With HSE06, we obtain for the (11-20) surface of RbAu3Si (space group R3m) (6.8 Å film) a calculated minimum direct band gap of 0.920 eV.
Calculations on gamma-O5Ti3 with GFN1-xTB (tight binding) yield an electronic density of states near the Fermi level (within about 0.4 eV) of 1.383 states/eV per atom.